First-principles data

When C on O's site next to C on O's site in monoclinic ZrO2 (space group P21/c) (charge +4, at a 3-fold site of O, C1 symmetry, local vibrational mode: the highest of 3, shared by the defect's C and C) is calculated with HSE06 at r2SCAN's lattice (remark: its lab check passed, but had no case like this), the harmonic wavenumber is 1578 cm⁻¹.